At the r2SCAN meta-GGA level, the Σ17 (223)[1-10] symmetric tilt grain boundary in diamond-cubic Si (remark: a lower structure may exist; may depend on the cell's size) shows a largest interstitial site radius, taken to the nearest atomic centre rather than the atom's surface of 2.86 Å.